First-principles data

monoclinic Ge2Te3 (#15) by r2SCAN meta-GGA → average volume per atom 36.2 Å^3/atom
monoclinic silicon disulfide (#14) by BSE on r²SCAN → sulfur K-edge XANES linear dichroic signal 0.39 Mb, energy of the first S K-edge peak below the conduction band minimum (BSE) 1.5 eV